Calculated properties

| crystal | symmetry | functional | V/N [Å^3/atom] |
|---|---|---|---|
| Zn4PbSeTe4 | R3m, rhombohedral | MACE-MPA-0 (machine-learned potential) | 31 |